Simulation summary

When a Si dangling bond (backed by two Ge and one Si) with added S near the interface of HfO2/SiO2 on Si0.75Ge0.25(001) strained to Si (0.6 Å inside Si₀.₇₅Ge₀.₂₅ from its lower (001) interface with SiO₂ (interface 4)) is calculated with r2SCAN meta-GGA (remark: one site in one model; one charge is only metastable; a lower structure may be missing; the passivant also bonds to other atoms; the same calculation in HSE06 missed its lab check), the trap energy ET − EV for the +1/0 transition, with respect to the Si₀.₇₅Ge₀.₂₅ valence band is -0.13 eV, the trap energy ET − EV for the +1/-1 transition, with respect to the Si₀.₇₅Ge₀.₂₅ valence band is -0.34 eV and the trap energy ET − EV for the 0/-1 transition, with respect to the Si₀.₇₅Ge₀.₂₅ valence band is -0.55 eV.

We ran TASK on a V_Ge center in the near-interface region of SiO₂-on-Si₀.₇₅Ge₀.₂₅(001) with Si₀.₇₅Ge₀.₂₅ strained in plane to Si (z = 0.5 Å into Si₀.₇₅Ge₀.₂₅, with z = 0 at interface 1, site surrounded by 1 Ge and 3 Si nearest neighbours) (remark: one site in one model; one charge is only metastable; includes a wider rearrangement of the stack; a lower state of another sort isn't counted; the same calculation in HSE06 missed its lab check) and found that its trap energy ET − EV for the 0/-2 transition, with respect to the Si₀.₇₅Ge₀.₂₅ valence band is 1.52 eV and its trap energy ET − EV for the -1/-2 transition, with respect to the Si₀.₇₅Ge₀.₂₅ valence band is 1.45 eV.

When interstitial H near the interface of pseudomorphic Si0.75Ge0.25 on Si(001) (8.3 Å into the Si0.75Ge0.25 from interface 1, bonded to 2 Si at charge +1, bonded to 1 Si at charge -1) is calculated with TASK (remark: one site in one model; the same calculation in HSE06 missed its lab check), the trap energy ET − EV for the +1/-1 transition, with respect to the Si₀.₇₅Ge₀.₂₅ valence band is 0.34 eV.